According to SevenNet-0 (machine-learned potential), In on the Al site (site 5 of 5) in ordered W₀.₅Mo₀.₅Al₅ (#149) (1 in 30) has a substitutional energy of 1.07 eV.
According to DFT (PBE), the (112̄0) surface plane of FeCo (#187) (7.5 Å film) has an average nearest-neighbor distance ⟨d_NN⟩ of 2.412 Å, a vertical distance between the film's topmost and bottommost nuclei of 6.472 Å and a shortest interatomic distance d_min of 2.375 Å.
At the DFT-LDA level, a 2D sheet of carbon (C) (#166) (2 layers) shows a cleaving energy of 0.14 J/m².
In experiments on NbP (I41md), a = 3.334, c = 11.378 Å (β, NbAs type) and the density is 6.5 g/cm³ (tetragonal, 298 K). According to DFT (PBEsol), NbP (I41md) has a length of lattice vector a of 3.319 Å, a lattice constant c of 11.28 Å, a theoretical density of 6.618 g/cm³, an average nearest-neighbor distance ⟨d_NN⟩ of 2.518 Å and a shortest interatomic distance d_min of 2.518 Å.
At the DFT (PBEsol) level, Mn₂S₃O (#31) (remark: not the ground state; doubtful: the cell and its end members may not have kept one structure) shows an excess enthalpy over a mechanical mixture of Pnma MnO₂ and Pnma MnS₂ of 89.73 meV/atom.
At the DFT (PBEsol) level, In₂Al₂PAs₃ (#6) shows a heat of formation of -0.31 eV/atom.
According to r2SCAN meta-GGA, neutral B at an interstitial site in Ti₆CN₅ (#65) (24-atom cell, from the pure elements) (remark: doubtful: it includes the strain energy of another functional's geometry) has a ΔE_f of 4.96 eV.
At the PBE+D3(BJ) level, neutral Se on the Mo site (next to 3 S and 3 Se) in ordered MoS₁.₅Se₀.₅ (#156) (24-atom cell) shows a mean radial shift ⟨Δr⟩ of the defect's first neighbours (negative if inward) of 0.088 Å and a maximum atomic displacement in the host lattice of 0.206 Å.
At the r2SCAN meta-GGA level, the (001) surface plane of pyrite-type palladium diarsenide (8.9 Å film) (remark: doubtful: it includes the strain energy of another functional's geometry) shows a surface energy γ of 0.95 J/m².
At the DFT (PBEsol) level, O on the C site (site 1 of 3) in Zr₃C₂N (#162) (1 in 12) shows a length of lattice vector a of 5.590 Å, a lattice constant c of 5.490 Å, a mean dopant–neighbour distance over the 6 closest atoms of 2.363 Å and a relative variation of the volume per atom of -0.312 %.
According to rev-vdW-DF2, a neutral W vacancy (next to 3 S and 3 Te) in W₂SSeTe₂ (#156) (24-atom cell, from the pure elements) has a ΔE_f of 3.04 eV.
At the DFT (PBEsol) level, PdNi₃Pt₄Fe₄ (#1) shows a density of states within about 0.4 eV of the Fermi energy of 0.970 states/eV per atom, a spin polarization near E_F of -50.10 % and a largest single-site spin moment (m_max) of 2.981 Bohr magnetons.
At the DFT (PBEsol) level, a 2D sheet of GeAsSe shows an E_vac − E_VBM of 5.69 eV.
According to HSE03, the (100) surface plane of Te₂Se (#5) (14.4 Å film) has a computed direct gap E_g,dir of 0.809 eV.
At the GFN1-xTB (tight binding) level, Al₂Ga₄P₃SbAs₂ (#8) shows an incompressibility of 64 GPa.
At the DFT (PBEsol) level, In substituting for Ge in a sheet of GeSc2Te4 (1 in 4) (remark: doubtful: the moment doesn't fit the electron count, so bands are partly filled on this k-mesh) shows a total spin moment per cell of 0.525 Bohr magnetons and a largest single-site spin moment (m_max) of 0.085 Bohr magnetons.
According to rSCAN, WGeSi (#107) has a computed VBM–CBM gap of 0.00 eV.
At the rev-vdW-DF2 level, a neutral Li interstitial in 2H-WTe2 (P63/mmc) (24-atom cell) shows a maximum atomic displacement in the host lattice of 0.157 Å.
At the rVV10 level, a 2D sheet of ordered InSe₀.₅S₀.₅ (#160) (1 layer) shows a computed direct gap E_g,dir of 1.508 eV.
According to DFT (PBE), a neutral Pt vacancy (site 2 of 2) in Pt₂SrBaSb₆ (#5) (30-atom cell) has a mean radial shift ⟨Δr⟩ of the defect's first neighbours (negative if inward) of 0.060 Å and a maximum atomic displacement in the host lattice of 0.206 Å.
According to DFT (PBEsol), the (001) surface plane of Pt2Mo-type Ni₂V (#71) (18.8 Å film) has a surface energy γ of 3.07 J/m².
At the r2SCAN meta-GGA level, the (0001) surface plane of alpha-quartz germania (9.5 Å film) shows an electron affinity of 4.42 eV.
At the DFT-LDA level, Al₂CuCo (#123) shows a density of states within about 0.4 eV of the Fermi energy of 0.468 states/eV per atom and a largest single-site spin moment (m_max) of 0.001 Bohr magnetons.
At the SevenNet-0 (machine-learned potential) level, chalcopyrite magnesium silicon arsenide shows a heat of formation of -0.32 eV/atom.